formula & space group & system & functional & remark & result & lab value \\
\hline
β′-AgMg(1 1 0) slab & - & 11.6 Å film & EAM (force field) & - & surface formation energy 0.63 J m⁻² & - \\
AlB2-type B$_{2}$Cr(11$\bar{2}$0) slab & P6/mmm, No. 191 & 5.9 Å film & LDA & - & vacuum work function 5.82 eV & B2Cr (P6/mmm): work function 3.18 eV \\
In5P3AsSb & Cm & - & optB88-vdW & - & computed HOMO-LUMO gap 0.000 eV & - \\
hexagonal BP & P$\bar{6}$m2, No. 187 & neutral P-site vacancy (site 1 of 2), 36-atom cell, P-rich & PBEsol & doubtful: it includes the strain energy of another functional's geometry & ΔE$_{f}$ 6.68 eV & - \\
Ta3NbN4O4 & Cm & - & MACE-MPA-0 (machine-learned potential) & - & S-wave velocity of the polycrystalline material 2.918 km/s; θ$_{D}$ from the mean sound velocity 406.3 K & - \\
orthorhombic N$_{5}$Nb$_{4}$Ta & Amm2, No. 38 & - & LDA & - & electronic DOS in a window of about ±0.4 eV centered on the Fermi energy 0.150 states/eV per atom & - \\
MoP2 & Cmc21 & (010) surface, 5.6 Å film & PBEsol & - & electronic DOS in a window of about ±0.2 eV centered on the Fermi energy 0.609 states/eV per atom & - \\
trigonal AlGa$_{2}$P$_{3}$ & P3m1, No. 156 & neutral Al self-interstitial, 24-atom cell, from the pure elements & PET-OMat-S (machine-learned potential) & - & ΔE$_{f}$ 2.80 eV & - \\
Pt2Mo-type MoNi2 & Immm & (110) surface, 8.4 Å film & PBEsol & - & surface formation energy 2.54 J m⁻² & - \\
orthorhombic C$_{2}$GeSi$_{3}$(1 1 0) slab & C222$_{1}$, No. 20 & 13.6 Å film & PBE & doubtful: it includes the strain energy of another functional's geometry & surface formation energy 1.16 J m⁻² & - \\
rhombohedral Ge$_{2}$SeTe(11$\bar{2}$0) slab & R3m, No. 160 & 6.1 Å film & PBE & - & CBM depth below vacuum 4.38 eV & - \\
KH2OBrCl2 & Pc & - & PBEsol & - & E$_{form}$ -1.12 eV atom⁻¹ & - \\